Ag2Al2TeS3 [C2] | MACE-MPA-0 (machine-learned potential) (remark: without LO-TO splitting) | top optical phonon 391 cm-1
CdNbNi2 [P4/mmm] | r²SCAN | density 9.297 g/cm³ | mean distance to the nearest neighbour 2.672 Å | lattice constant a 2.834 Å | lattice constant c 7.177 Å | mean distance from the Ni site to its 12 nearest neighbours 2.738 Å